DFT results

formula	symmetry	system	functional	electronic DOS in a window of about ±0.4 eV centered on the Fermi energy [states/eV per atom]
TiPt3Se8	P-3m1, No. 164	neutral vacancy on the Se sublattice (site 3 of 4), calculated in a cell of 36 atoms	GFN1-xTB (tight binding)	0.671